According to r2SCAN, an O atom (bonded to 1 In, 1 Ga and 1 Zn; 3.91 Å from the defect) at interstitial H (charge +1; as a hydroxyl; nearest metals Ga at 2.5 Å, In at 2.7 Å, Zn at 3.0 Å, In at 3.2 Å and Ga at 3.6 Å) in InGaZnO4 (amorphous, quench rate = 270 K/ps) (remark: not checked against measurements; a learned potential made the glass; without the cell's charged background, about 0.2 eV higher per unit of positive charge; with the core hole its sign may differ) has an initial-state O 1s core-level binding energy shift relative to the O average in the defect-free film of -0.27 eV and an initial-state O 1s core-level shift (CLS) from the same atom's binding energy in the pristine structure of -0.18 eV.